Computed values

With PBEsol, we obtain for BaBiPO6 in P312, No. 149 a lowest zone-center optical phonon frequency (negative if imaginary) of 92.63 cm⁻¹, an average high-frequency dielectric constant of 4.442, an isotropically averaged refractive index n(λ → ∞) of 2.108 and an optical anisotropy Δn (ne − no) of -0.423.
With r²SCAN, we obtain for magnesium germanium phosphide (MgGeP2) in I-42d, No. 122 (at 1.5 GPa) a lowest zone-center optical phonon frequency (negative if imaginary) of 111.5 cm⁻¹.
With PBEsol, we obtain for TaGeSb in P4/nmm a lowest zone-center optical phonon frequency (negative if imaginary) of 78.45 cm⁻¹, a basal-plane ρe-ph at room temperature of 40.55 micro-ohm cm, a phonon contribution to the c-axis resistivity at room temperature of 68.00 micro-ohm cm, an electron-phonon coupling parameter of 0.264 and a mean free path of electrons at room temperature of 7.545 nm.
With N12, we obtain for HfAu2 in P6/mmm, No. 191 (on the lattice of HfCu2) a lowest zone-center optical phonon frequency (negative if imaginary) of 52.98 cm⁻¹.
With r²SCAN, we obtain for MgBeZn2O4 in I-42m, No. 121 a lowest zone-center optical phonon frequency (negative if imaginary) of 170.5 cm⁻¹.
Calculations on CaBi2SnO6 in R3, No. 146 with MACE-MPA-0 (machine-learned potential) yield a lowest zone-center optical phonon frequency (negative if imaginary) of 67.23 cm⁻¹.
With PBEsol, we obtain for Cu2MnSiSe4 in I-42m, No. 121 a lowest zone-center optical phonon frequency (negative if imaginary) of 50.05 cm⁻¹.
Calculations on Ta2GaC MAX phase in P63/mmc (-2.4% biaxial strain in the (0001) plane) with r²SCAN yield a lowest zone-center optical phonon frequency (negative if imaginary) of 62.85 cm⁻¹.
Calculations on LuCr2Si2 in I4/mmm, No. 139 with PET-OMat-S (machine-learned potential) yield a lowest zone-center optical phonon frequency (negative if imaginary) of 58.18 cm⁻¹.
With HSE06+D3, we obtain for Bi2STeCl2 in P3m1, No. 156 a lowest zone-center optical phonon frequency (negative if imaginary) of 14.73 cm⁻¹.
With PBEsol, we obtain for Sr2Nb2S7 in Cmc21, No. 36 a lowest zone-center optical phonon frequency (negative if imaginary) of -111.0 cm⁻¹.
With PBEsol, we obtain for Hf2MoN3 in Immm, No. 71 a lowest zone-center optical phonon frequency (negative if imaginary) of -64.31 cm⁻¹.
Calculations on Cu2Ge in Fm-3m, No. 225 with PET-MAD-S 1.6 (machine-learned potential) yield a lowest zone-center optical phonon frequency (negative if imaginary) of 133.5 cm⁻¹.
With PBEsol, we obtain for KCaBr3 in Cmcm (-1.5% biaxial strain in the (001) plane) a lowest zone-center optical phonon frequency (negative if imaginary) of 40.17 cm⁻¹.
With PET-OMat-S+D3(BJ) (machine-learned potential), we obtain for Sb4Se3 in R-3m, No. 166 (at 3 GPa) a lowest zone-center optical phonon frequency (negative if imaginary) of 48.12 cm⁻¹.
Calculations on α-TiCr2 (+1% uniaxial strain along [111]) with r²SCAN yield a lowest zone-center optical phonon frequency (negative if imaginary) of 234.0 cm⁻¹.